Compound, Symmetry, Theory, Calculated difference between the minimum direct gap and the fundamental band gap of the freestanding monolayer [eV], Ionisation energy of a free-standing layer [eV], Vacuum-level shift from one side of a freestanding layer to the other [eV], Calculated band gap increase from bulk to freestanding monolayer [eV], Isolated-layer net areal moment density m/A [μB per nm²]
CuAuH2S2, Cmme, r2SCAN+D4, 0.57, 3.76, 0.00, 0.51, 0
CdI2-type GeI2, P-3m1, r2SCAN+rVV10, 0.35, 6.02, 0.00, 0.23, 0
ThAsBr, Pmmn, r2SCAN+rVV10, 0.27, 5.24, 0.00, 0.05, 0
Pb3SnS3I2, P3m1, r2SCAN+rVV10, 0.00, 5.67, 0.06, 0.20, 0